Q: What does WC give for La2C (P-3m1) (on the lattice of Y2C)?
A: The mean density of states in a window of roughly ±0.2 eV centred on EF is 0.636 states/eV per atom and the average band velocity magnitude at EF is 3.093 10⁵ m/s.

Q: What does MS0 give for WP2 (Immm) (on the lattice of TaP2)?
A: The mean density of states in a window of roughly ±0.2 eV centred on EF is 0.502 states/eV per atom.

Task: estimate the DFT (LDA) result for YZrIr2Al (I-4m2) (+2.4% uniaxial strain along [001]).
Answer: mean density of states in a window of roughly ±0.2 eV centred on EF 0.688 states/eV per atom and uniaxial stress (+ tensile, − compressive) 3.654 GPa

Q: What does DFT-HSE06 give for ZrPtPdAu (Pmmm) (remark: doubtful: it relaxed to a cell whose proportions differ from the given one's by over 8%)?
A: The mean density of states in a window of roughly ±0.2 eV centred on EF is 0.817 states/eV per atom and the average band velocity magnitude at EF is 2.829 10⁵ m/s.

Q: What does WC give for MgYAlGe2 (P3m1)?
A: The mean density of states in a window of roughly ±0.2 eV centred on EF is 0.173 states/eV per atom.

Task: estimate the WC result for TaCoIrAl (Pmmm) (on the lattice of TaRuIrAl).
Answer: mean density of states in a window of roughly ±0.2 eV centred on EF 0.676 states/eV per atom, average band velocity magnitude at EF 3.788 10⁵ m/s, spin polarisation of the electronic states near the Fermi level 25.70 % and largest atomic spin magnetic moment 0.882 μ_B

Q: What does DFT-PBEsol give for MgFe2SiP (I4mm) (on the lattice of CdFe2SiP)?
A: The mean density of states in a window of roughly ±0.2 eV centred on EF is 0.712 states/eV per atom.

Task: estimate the OFR2 result for Ti2Pt2Ni2InAl (P-4m2) (+1% uniaxial strain along [001], other dimensions held).
Answer: mean density of states in a window of roughly ±0.2 eV centred on EF 0.798 states/eV per atom